Computed values

1. Cu2As (No. 129), neutral N_i, 24-atom cell: GGA-PBEsol average DOS within approximately ±0.4 eV of the Fermi level 0.324 states/eV per atom
2. rutile VO2 (P42/mnm), Bi substituting for V, 1 in 8: r²SCAN average DOS within approximately ±0.4 eV of the Fermi level 0.357 states/eV per atom, spin polarization near EF 94.08 %, total spin moment per cell 6.002 μB, maximum site-projected spin moment 0.888 μB
3. Ge7C (No. 156), neutral V_Ge (site 7 of 7), 32-atom cell: DFT-LDA (remark: doubtful) average DOS within approximately ±0.4 eV of the Fermi level 0.223 states/eV per atom
4. Ni6Cd2HgPb3 (No. 187): GGA-PBEsol average DOS within approximately ±0.4 eV of the Fermi level 0.579 states/eV per atom